Calculated properties

formula & space group & system & theory & remark & result \\
\hline
WNbSe2Te2 & #156 & - & r2SCAN+rVV10 & - & D(E) averaged from about 0.4 eV below to about 0.4 eV above EF 0.436 states/eV per atom \\
InMnPCl & #160 & - & rev-vdW-DF2 & - & computed band-gap energy 0.00 eV \\
α-cristobalite-like CO2 & #92 & (100) slab, 4.0 Å thin film & PBE & doubtful: it includes the strain energy of another functional's geometry & surface energy -0.65 J/m² \\
WMoSe2Te2 & #187 & substitutional Ta on the W site (Ta_W), 1 out of 4 & rev-vdW-DF2 & - & lattice constant a 3.425 angstrom; length of lattice vector c 13.53 angstrom; average bond length at the dopant site (6 nearest neighbors) 2.599 angstrom; change in cell volume per atom 0.085 % \\
CuPN2 & I-42d & (110) surface, 9.3 Å film & r2SCAN & - & electron affinity (EA) 3.90 eV \\
SnGe3Si2N8 & #6 & substitutional Al on the Ge site (Al_Ge) (site 1 of 3), 16.7% Al doping & PBEsol & doubtful: the moment doesn't fit the electron count, so bands are partly filled on this k-mesh & total spin moment ms of the cell 0.639 μ_B; largest atomic spin magnetic moment 0.095 μ_B \\
MgCd3Zn2Te6 & #156 & neutral Te monovacancy (V_Te) (site 4 of 6), 36-atom supercell, elemental reference states & PET-OMat-S (machine-learned potential) & - & E_form 2.58 eV \\
Co3S4 & Fd-3m & Al substituting for Co (4-fold site), 8.33% Al & PBEsol & - & D(E) averaged from about 0.4 eV below to about 0.4 eV above EF 0.588 states/eV per atom \\
ZrSi2 & #63 & (110) slab, 10.7 Å thin film & PBEsol & - & D(E) averaged from about 0.2 eV below to about 0.2 eV above EF 0.358 states/eV per atom \\
HgTe & - & slab cut parallel to the (110) plane, thickness ≈ 7 Å & r2SCAN & - & electron affinity (EA) 4.22 eV \\
GeSb2S2Te2 & #160 & 2D sheet, N = 2 layers & r2SCAN & doubtful: the gap is so narrow that the bands may be crossed or inverted & computed band-gap energy 0.14 eV \\
GaAl4P4As & #160 & - & PBEsol & - & S-wave velocity of the polycrystalline material 3.898 km s⁻¹; Debye temperature from elastic constants 469.2 K \\